According to r2SCAN+rVV10, trigonal SnS2(0001)/cubic ZnSe2(110) has an ideal work of separation (W_sep) of 0.251 J m-2, a minimum distance across the interface d_min of 2.89 Å and a dipole-induced potential shift at the interface of 0.0450 eV.

According to r2SCAN+rVV10 with HSE06 band edges, rhombohedral RbDyO2(10-14)/cubic Si(111) (remark: 4f levels left out) has a ΔEv (RbDyO2 relative to Si) of -3.85 eV and a ΔEc (RbDyO2 relative to Si) of 0.0686 eV.

At the r2SCAN+rVV10 with HSE06 band edges level, the cubic Pd16S7(110)/cubic C(110) contact (remark: this method failed a lab check: a barrier's change between two metals on one substrate) shows an n-type Schottky barrier height of 3.97 eV and a p-type Schottky barrier height of 1.34 eV.

According to r2SCAN+rVV10 with HSE06 band edges, tetragonal PbTiO3(100)/cubic BAs(110) has a ΔEv (PbTiO3 relative to BAs) of -1.59 eV and a ΔEc (PbTiO3 relative to BAs) of -0.486 eV.